First-principles data

crystal  space group  system  functional  remark  result  lab value
(11-21)-oriented hexagonal AlPdY surface  -  -  r²SCAN  on the YPd side of (11−21), next to Pd and Y  DFT-r2SCAN energy of side-by-side H<sub>2</sub>S dissociation products -1.73 eV  -
Cd(OH)Cl  P63mc  -  r2SCAN+rVV10, harmonic  -  min ω<sub>opt</sub>(Γ) (r2SCAN, < 0 if imaginary) 40 cm⁻¹; r2SCAN maximum zone-center phonon frequency without the nonanalytic correction 3719 cm⁻¹; ω<sub>min</sub> at cell-doubling q-points (r2SCAN, negative if imaginary) 27 cm⁻¹; max. imag. phonon freq. (r2SCAN, listed as negative, 0 if none) 0 cm⁻¹; highest frequency in the r²SCAN phonon dispersion 3719 cm⁻¹; centre of gravity of the r²SCAN vibrational density of states 581 cm⁻¹  -
AlSr<sub>2</sub>Ge<sub>3</sub>  Pnma  -  r2SCAN+rVV10  -  calculated density 4.59 g/cc; formation energy ΔE<sub>cp</sub> relative to the most competing phases 9 meV per atom; cohesive energy E<sub>c</sub> 3.90 eV/atom; density of states at the Fermi energy 0.22 per eV per atom  -
Al<sub>2</sub>Sr<sub>3</sub>As<sub>4</sub>  C2/c  -  the study of doping limits (r2SCAN+rVV10, against HSE06's band edges)  -  n-type doping limit below the conduction band minimum -0.04 eV; p-type dopability limit above the valence band edge -0.47 eV; lower of the n-type and p-type doping limits -0.47 eV  -
SnAlAgSe<sub>4</sub>  I-4  -  r2SCAN+rVV10  -  bulk elastic modulus 35 GPa  -
BiLaO<sub>3</sub>  R3c  H interstitial (H<sub>i</sub>)  r2SCAN, against HSE06's band edges  -  donor CTL below the CB minimum 1.46 eV; trap depth of the deepest defect level, relative to the nearest band edge 1.46 eV; acceptor ionization energy ΔE<sub>A</sub> from the valence band edge 2.93 eV; formation energy of H_i⁺ at the VBM -1.34 eV  -
Mg<sub>2</sub>SiO<sub>4</sub>  Fd-3m  -  r2SCAN0  -  E<sub>f</sub> -3.08 eV/atom  formation enthalpy -2127 kJ/mol, or -3.1492 eV/atom (ringwoodite, 298 K)
ZrTi2O  Cmmm  (010) surface  r²SCAN  -  surface energy 2.36 J m-2  -
(0001)-oriented TlNa surface  P6<sub>3</sub>/mmc  -  RPBE  relaxed again to a volume 13% larger than its try's  E<sub>ads</sub>(N) from RPBE 2.25 eV  -
RuMo<sub>5</sub>Nb<sub>6</sub>  Immm  -  r²SCAN  -  bulk elastic modulus 229 GPa  -
(0 2 1)-oriented WV surface  Cmmm  -  r²SCAN  -  surface energy 3.53 J m-2  -
(01-11)-oriented Ga<sub>2</sub>Zn<sub>15</sub>Ca<sub>2</sub> surface  R-3m  -  r²SCAN  -  surface energy 1.01 J m-2  -